First-principles data

## Ti2PtAgAl2 [P-6m2], (11-20) surface, 8.8 Å film
DFT (LDA) results
electronic DOS in a window of about ±0.2 eV centered on the Fermi energy: 0.982 states/eV per atom

## tetragonal Ni4Pt5Co (1 1 0) [P4/mmm], 5.7 Å thin film
AM05 results
electronic DOS in a window of about ±0.2 eV centered on the Fermi energy: 1.631 states/eV per atom
spin polarisation in the vicinity of the Fermi level: -45.52 %
largest atomic spin magnetic moment: 2.053 μB

## rhombohedral Co3Fe4 [R-3m]
DFT-PBEsol results
electronic DOS in a window of about ±0.2 eV centered on the Fermi energy: 0.645 states/eV per atom
spin polarisation in the vicinity of the Fermi level: -51.89 %
Voigt–Reuss–Hill shear modulus: 109.1 GPa
Young's modulus (Voigt–Reuss–Hill average): 281.0 GPa
single-crystal elastic constant C11: 394.7 GPa
single-crystal elastic constant C12: 152.1 GPa

## tetragonal Y8Ca (1 1 0) [I4/mmm], 15.0 Å thin film
DFT-r2SCAN results
electronic DOS in a window of about ±0.2 eV centered on the Fermi energy: 2.095 states/eV per atom

## monoclinic ZnRh2Y2 (0 1 0) [C2/c], 5.3 Å thin film
r²SCAN+SOC results
electronic DOS in a window of about ±0.2 eV centered on the Fermi energy: 0.610 states/eV per atom

## triclinic Mo13W2 (1 1 0) [P-1], 8.4 Å thin film
DFT-PBEsol results
remark: doubtful: a label or description may not fit the structure that was computed
electronic DOS in a window of about ±0.2 eV centered on the Fermi energy: 0.866 states/eV per atom

## ThCr2Si2-type Co2SmSi2 (1 0 1), 3.6 Å thin film
PBEsol+SOC results
electronic DOS in a window of about ±0.2 eV centered on the Fermi energy: 2.328 states/eV per atom
largest atomic spin magnetic moment: 5.406 μB
maximum absolute site-resolved orbital moment m_orb: 1.913 μB

## AlRh2Nb, (110) surface slab, slab thickness of about 8 Å
HISS results
electronic DOS in a window of about ±0.2 eV centered on the Fermi energy: 0.632 states/eV per atom

## Zn4Sc5La, (101) surface slab, roughly 10 angstroms thick, using the ordered phase's crystallographic axes, outermost scandium atoms replaced by magnesium
DFT-PBEsol results
electronic DOS in a window of about ±0.2 eV centered on the Fermi energy: 1.083 states/eV per atom

## Zn4Cr, (110) surface slab, ~13 Å thick ({210} of the parent cubic lattice), outermost Zn replaced by Ag
DFT-PBEsol results
electronic DOS in a window of about ±0.2 eV centered on the Fermi energy: 0.373 states/eV per atom
spin polarisation in the vicinity of the Fermi level: -9.04 %

## rhombohedral Sr2P [R-3m]
BLYP results
electronic DOS in a window of about ±0.2 eV centered on the Fermi energy: 0.491 states/eV per atom
Fermi velocity averaged over the Fermi surface: 3.607 10⁵ m/s

## TlHg, (110) surface slab, approx. thickness 11 Å, Zn instead of the outermost Hg
PBEsol+D3(BJ) results
electronic DOS in a window of about ±0.2 eV centered on the Fermi energy: 0.465 states/eV per atom